Task: estimate the PBEsol result for the (100) face of strontium platinum palladium phosphide Sr2Pt2Pd2P3 [I-4m2, no. 119] (6.3 Å film).
Answer: surface energy 1.26 J m-2

Q: What does HSE06 give for the (100) face of Zn3Be2SSe4 [I-4m2, no. 119] (7.6 Å film)?
A: The surface energy is 0.36 J m-2.

Task: estimate the EAM (force field) result for the (11-20) face of Co2AgAl4 intermetallic [R3m, no. 160] (4.2 Å film).
Answer: surface energy 1.35 J m-2

Q: What does PET-MAD-S 1.6 (machine-learned potential) give for the (100) face of W6Mo intermetallic [Fmmm, no. 69] (7.9 Å film)?
A: The surface energy is 4.13 J m-2.

Q: What does r²SCAN give for the (11-20) surface of Ru3Ir [P-6m2] (4.0 Å film)?
A: The surface energy is 3.36 J m-2.

Q: What does HSE06 give for the (100) face of calcium aluminum fluoride Ca2AlF8 [C2/m, no. 12] (8.8 Å film) (remark: doubtful: it includes the strain energy of another functional's geometry)?
A: The surface energy is 0.57 J m-2.

Q: What does PET-MAD-S 1.6 (machine-learned potential) give for the (001) face of barium chromium oxide BaCrO4 [Cmcm, no. 63] (11.9 Å film)?
A: The surface energy is 0.29 J m-2.

Task: estimate the HSE06 result for the (11-20) face of indium gallium aluminum arsenide InGaAlAs3 [P3m1, no. 156] (6.2 Å film).
Answer: surface energy 0.67 J m-2

Q: What does HSE06 give for the (100) face of indium gallium phosphide InGa4P5 [I-4m2, no. 119] (5.9 Å film)?
A: The surface energy is 0.86 J m-2.

Q: What does PET-OMat-S (machine-learned potential) give for the (100) face of TaZn8 intermetallic [I4/mmm, no. 139] (16.3 Å film)?
A: The surface energy is 0.78 J m-2.

Task: estimate the HSE06 result for the (100) surface of LiCaBi [Pnma] (11.5 Å film).
Answer: surface energy 0.85 J m-2

Q: What does r2SCAN+rVV10 give for the (010) face of rubidium strontium tantalum oxide RbSr2TaO5 [Immm, no. 71] (12.5 Å film)?
A: The surface energy is 1.22 J m-2.

Q: What does r²SCAN give for the (001) face of Ca5Au2 intermetallic [C2/c, no. 15] (11.4 Å film)?
A: The surface energy is 0.67 J m-2.

Q: What does SG4 give for the (11-20) face of radium gallium arsenide RaGaAs [P3m1, no. 156] (13.1 Å film) (remark: doubtful: it includes the strain energy of another functional's geometry)?
A: The surface energy is 0.47 J m-2.

Q: What does r²SCAN give for the (110) face of Tl2GeF6 [Fm-3m, no. 225] (9.0 Å film)?
A: The surface energy is 0.15 J m-2.

Q: What does PBEsol give for the (110) face of Zr3Pd5 intermetallic [P4/mmm, no. 123] (7.3 Å film)?
A: The surface energy is 1.62 J m-2.